Computed values

Ni2Si (Pnma) by r2SCAN+D4 => aggregate shear modulus 75.4 GPa, orientation-averaged Young's modulus 203 GPa, isotropic transverse contraction ratio 0.348, elastic stiffness constant C11 268 GPa, elastic stiffness constant C12 166 GPa, elastic stiffness constant C13 160 GPa [expt.: Young's modulus 160.88 GPa]